formula & space group & system & theory & result \\
\hline
NaSbBr2Cl2 & #6 & +3% biaxial strain in the (100) plane, other dimensions held & PBE+D3(BJ) & average nearest-neighbor distance ⟨d_NN⟩ 2.744 angstrom; shortest Cl–X distance (X in the first shell) 2.647 angstrom; maximum first-shell bond length around chlorine 2.981 angstrom \\
B2NAs & #160 & on the lattice of B2NP & PBEsol & DOS within ~0.2 eV of E_F 0.085 states/eV per atom \\